Computed values

CH2CHCH on the Si-terminated (111) surface of CoSi2
functional: rev-vdW-DF2
q_ads (Bader): -1.33 e
adsorption-induced work function change at a coverage of one adsorbate per 1.12 nm²: -0.47 eV
largest harmonic frequency of the adsorbed species: 3047 cm^-1

t-PbTiO3(001) (space group P4mm) between Ir-terminated IrAl(001) electrodes in short circuit, thickness 17 cation planes, terminated by PbO, IrAl in the CsCl structure strained to match the ferroelectric, abrupt junctions, single-domain state, plane 1 at the interface that P points away from
functional: r2SCAN+rVV10
remark: not checked against measurements; the electrode is strained by up to 8.3%
out-of-plane polar displacement of cations relative to anions in cation layer 13: 0.48 Å
out-of-plane polar displacement of cations relative to anions in cation layer 14: 0.34 Å
out-of-plane polar displacement of cations relative to anions in cation layer 15: 0.48 Å
out-of-plane polar displacement of cations relative to anions in cation layer 16: 0.35 Å
out-of-plane polar displacement of cations relative to anions in cation layer 17: 0.51 Å